First-principles data

With ωB97X-D3(BJ), we obtain for gaseous BCl2(hfac)⁻ (doublet, anion of: dichloro(hexafluoroacetylacetonato)borane) a highest Hirshfeld spin population on one Cl atom of 0.01 and a Hirshfeld spin population on the hexafluoroacetylacetonato ligand of 0.97.